First-principles data

1. amorphous In-Ga mixed oxide with a molar In-to-Ga ratio of 1:5, Ga atom (bonded to 4 O at 1.81 to 1.90 Å), non-defective cell, melt-quench realization 6: r²SCAN with semicore states (remark: such values missed their lab check; a learned potential made the glass) gallium-71 quadrupolar coupling C_Q -22.0 MHz
2. monoclinic HfO₂ (P2₁/c), pair made of an O interstitial and a Nb substitutional on Hf, charge -2, spin 1/2, about C1 symmetry, nucleus: Hf with 7 O at 2.03 to 2.33 Å, 3.41 Å from the atom with the most spin: r²SCAN on HSE06 geometries (remark: hardly checked against measurements for such a metal; the isotropic part lacks core polarization) isotropic component of the ¹⁷⁷Hf hyperfine tensor 9.30 MHz, axial part (A∥ − A_iso)/2 of the ¹⁷⁷Hf hyperfine tensor 0.35 MHz
3. Mo(N(CH3)2)4 adsorbed on Mo(321) precovered with 10.8 NH per nm², 1.67 nm² of surface per periodic cell: rev-vdW-DF2 q_ads (Bader) 0.01 e, ΔΦ (after minus before adsorption) -0.29 eV, top harmonic vibrational frequency of the adsorbed species 3004 cm⁻¹
4. amorphous oxide with a metal composition of In:Ga:Zn = 1:1:4, In atom (bonded to 5 O; 3.03 Å from the defect) at an O vacancy (charge +2; the missing O was bonded to 1 In and 2 Zn; nearest metals Zn at 1.9 Å, Zn at 2.2 Å, Zn at 2.6 Å, In at 3.0 Å and In at 3.4 Å): LAK on r²SCAN geometries (remark: such values missed their lab check, which had only other elements; a learned potential made the glass) C_Q(¹¹⁵In) 202 MHz
5. beta-Ga₂O₃, interstitial Zn, defect charge of +2: r²SCAN minimum principal value of the onsite force-constant tensor Φ_ii of the zinc atom 6.3 eV/Å², on-site force constant of Zn along the intermediate principal axis 15.9 eV/Å², Zn self-force constant along the stiffest principal axis 23.2 eV/Å²
6. hydrolysis of the Ga–As bond in the GaAs cluster model Ga(OH)₂(H₂O)-AsH₂ by H2O in aqueous solution, hydrolyzed in pure water, 3 more waters included explicitly: ωB97M-V/SMD//B3LYP-D4 (remark: this method missed its lab check; includes the metal's uptake of water; the metal may hold too few waters) Gibbs free energy of the reactant complex relative to the separated reactants at 25 °C -0.2 kJ/mol, ΔG(separated reactants → product complex) at 25 °C 6.7 kJ/mol
7. bixbyite In2O3 (Ia-3), Ga on In's site next to a vacancy of In, on the In site with 6 O neighbours at a mean 2.19 Å and the In site with 6 O neighbours at a mean 2.19 Å, net spin 2 μB at charge +1 and 1 μB at charge 0: HSE06 + one-dimensional multiphonon theory (remark: the same atoms are lower as another defect; the carrier changes its orbital on the way; the host also self-traps holes; from an extrapolated curve; such values missed their lab check badly, and real capture can be far faster) hole capture cross section by direct multiphonon emission at 300 K for the defect in charge state 0 3e-15 cm², hole capture cross section by direct multiphonon emission at 150 K for the defect in charge state 0 5e-15 cm², hole capture cross section by direct multiphonon emission at 450 K for the defect in charge state 0 2.2e-15 cm², direct multiphonon hole capture coefficient at 300 K for the defect in charge state 0 1.6e-08 cm³/s, activation energy of the hole capture cross section near 300 K for charge state 0 -0.02 eV
8. clean W(110) surface, C atom (in C4H10AlO; bonded to 3 H and Al) of the adsorbed product of the step AlMe2(OiPr) → AlMe(OiPr)* + Me*, at a coverage of 0.88/nm²: r²SCAN ΔSCF on r²SCAN+rVV10 geometries (remark: not checked against measurements; the product may have lower forms; a charge-transfer final state, so the main line may lie higher) C 1s core-level shift vs. C bonded to 3 H and Al in gaseous AlMe2(OiPr) (adsorbate-free surface work function added) -1.11 eV, final-state (screening) part of the C 1s shift (relative to C bonded to 3 H and Al in gaseous AlMe2(OiPr), after adding the adsorbate-free surface's work function) -2.04 eV
9. orthorhombic IrSi (Pnma), free-standing (101) nanofilm (thickness 0.83 nm), 12-atomic-layer slab, both surfaces Ir-terminated, unrelaxed spacing of 0.21 Å to the subsurface Si layer, T = 300 K, transport along [010]: RPBE on rescaled r²SCAN geometries (remark: not checked against measurements; functionals differ widely on its moments) ballistic conductance divided by width (G_b/W) 7.53 G₀/nm, specific ballistic conductance G_b/A 0.695 ×10¹⁵ S/m², ballistic conductance per unit area relative to bulk 1.03, CRTA conductivity divided by the bulk value at identical τ 0.763
10. anatase TiO₂ (I4₁/amd), Co substitutional on Ti, total spin moment of 3 μB in the +2 charge state and 2 μB in the +1 charge state, with a metastable structure in the +1 charge state: r²SCAN (remark: the same atoms are lower as another defect; the spin is unsure; the host itself traps this carrier about as well; this method missed its lab check) ε(2+/+) − E_v 0.14 eV, E_c − ε(2+/+) 2.38 eV
11. Al₀.₇₅Sc₀.₂₅N in the flat-layer P6_3/mmc-type hexagonal structure (planarity imposed), with Mg on 2.08% and Si on 2.08% of cation sites, fully relaxed, single Al₃₄Sc₁₂SiMgN₄₈ SQS: DFT-LDA (remark: not checked against measurements) a 3.378 Å, c-axis lattice constant 4.195 Å
12. silylated amorphous SiO₂ at coverages of 2.1 nm⁻² for OSi(CH3)3 and 2.1 nm⁻² for OH, band of the rock of CH3 bonded to Si (the 3rd highest in wavenumber of 3 such; 4 modes per cell), cell covering 1.5 square nanometres: r²SCAN+rVV10 (remark: not checked against measurements; one small patch, and a learned potential made the glass) IR intensity per cell from the dynamic dipole normal to the surface 0.6 km/mol